compound & case & theory & remark & result \\
\hline
EtSH adsorbed on bare α-Al2O3(0001) & coverage 0.73 per nm², intact & HSE06-D3//r²SCAN+rVV10 & not checked against measurements & adsorption energy E$_{ads}$ (negative = exothermic) -1.54 eV \\
NH3 adsorbed on α-cristobalite SiO2(101) with 4.9 Si-CH3 per nm² & coverage 0.61 per nm², intact & HSE06-D3//r²SCAN+rVV10 & not checked against measurements & adsorption energy E$_{ads}$ (negative = exothermic) -0.24 eV \\
SiH(NMe2)3 adsorbed on bare monoclinic HfO2(-111) & molecular adsorption, coverage 0.76 nm⁻² & ωB97M-V//r²SCAN+rVV10 & not checked against measurements & adsorption energy E$_{ads}$ (negative = exothermic) -2.16 eV \\
HCN adsorbate on Ru(10$\bar{1}$5) & - & RPBE//rev-vdW-DF2 & the same calculation in rev-vdW-DF2 missed its lab check & E$_{ads}$ (negative if bound) -1.76 eV; energy of formation from CH$_{4}$(g), NH$_{3}$(g) and H$_{2}$(g) 1.44 eV \\
HNEtMe adsorbed on Si(100)-(2×1), with one H on each dimer atom & molecular adsorption, coverage 0.85 nm⁻² & rev-vdW-DF2//r²SCAN+rVV10 & not checked against measurements & adsorption energy E$_{ads}$ (negative = exothermic) -0.32 eV \\
adsorbed MoO$_{2}$Br$_{2}$ on Mo(110) with preadsorbed C$_{2}$H$_{5}$ at 3.6 per nm² & in-plane cell area 1.12 nm² & rev-vdW-DF2 & this method missed its lab check on clean surfaces; the layer rearranges into a higher form than its reference, and a lower one may exist & E$_{ads}$ (negative if bound) -4.53 eV \\
GaMe3 adsorbed on TiN(111), with a full layer of O in the places of the next N & molecular adsorption, coverage 1.08 nm⁻² & r²SCAN+rVV10 & not checked against measurements; an idealized termination; at best metastable, as a reacted form is lower in r2SCAN+rVV10 & adsorption energy E$_{ads}$ (negative = exothermic) -0.58 eV \\